First-principles data

[G0W0 from r2SCAN, with spin-orbit coupling where it matters, averaged at 300 K, over all directions] Ca₃LaHfTa₃O₁₄ (R-3m, rhombohedral), start: r²SCAN, carriers: holes: average hole effective mass (G0W0) = 2.52 m_0
[G0W0 from r2SCAN, with spin-orbit coupling where it matters, averaged at 300 K, over all directions] Ra₂ZrO₄ (I4/mmm, tetragonal): average hole effective mass (G0W0) = 1.47 m_0
[G0W0 from r2SCAN, with spin-orbit coupling where it matters, averaged at 300 K, over all directions] chalcopyrite ZnGeSb₂: average hole effective mass (G0W0) = 0.29 m_0
[G0W0 from r2SCAN, with spin-orbit coupling where it matters, averaged at 300 K, over all directions] ZnSiAs₂ (P-4m2, tetragonal): average hole effective mass (G0W0) = 0.31 m_0
[G0W0 from r2SCAN, with spin-orbit coupling where it matters, averaged at 300 K, over all directions] Ir4Sb9As3 (R3), start: r²SCAN, carriers: holes: average hole effective mass (G0W0) = 0.11 m_0
[G0W0 from r2SCAN, with spin-orbit coupling where it matters, averaged at 300 K, over all directions] CdInSbTe (R3m, rhombohedral), start: r²SCAN, carriers: holes: average hole effective mass (G0W0) = 0.23 m_0
[G0W0 from r2SCAN, with spin-orbit coupling where it matters, averaged at 300 K, over all directions] Ca₂Ta₂O₇ (Fd-3m, cubic): average hole effective mass (G0W0) = 2.85 m_0
[G0W0 from r2SCAN, with spin-orbit coupling where it matters, averaged at 300 K, over all directions] BiZn2AlTe2 (P3m1), start: r²SCAN, carriers: holes: average hole effective mass (G0W0) = 0.17 m_0
[G0W0 from r2SCAN, with spin-orbit coupling where it matters, averaged at 300 K, over all directions] Sr3PbSeS3 (Pm-3m): average hole effective mass (G0W0) = 0.20 m_0
[G0W0 from r2SCAN, with spin-orbit coupling where it matters, averaged at 300 K, over all directions] GeB4O7 (Pmn21), start: r²SCAN, carriers: holes: average hole effective mass (G0W0) = 2.24 m_0
[G0W0 from r2SCAN, with spin-orbit coupling where it matters, averaged at 300 K, over all directions] Mg₂InSbTe₂ (P6₃mc, hexagonal): average hole effective mass (G0W0) = 0.23 m_0